## triclinic Li₄H₄SeSO₁₀ (space group P1), uniaxial strain ε = +1% along [100]
PBEsol results
longest distance from Li to its first shell of neighbours: 1.990 Å
mean transverse strain: -0.239 %

## LiC (space group Immm), -1.5% (100) biaxial strain
PBE results
longest distance from Li to its first shell of neighbours: 2.535 Å
strain normal to the (100) plane: 0.492 %